Co1 Ti1 (Pm-3m), C trapped at a vacancy of Ti, C adjacent to 2 Co and 4 Ti, one Co_Ti antisite formed by Co vacating its own site by DFT-r2SCAN (remark: run without spin, though r2SCAN and PBEsol would make the crystal ferromagnetic) → shortest C-Co interatomic distance 1.88 Å, shortest C-Ti interatomic distance 2.05 Å, shortest distance from C to the ideal lattice position of a remaining Co atom 1.45 Å, off-centre distance of C from the nearest Co vacancy site 3.2 Å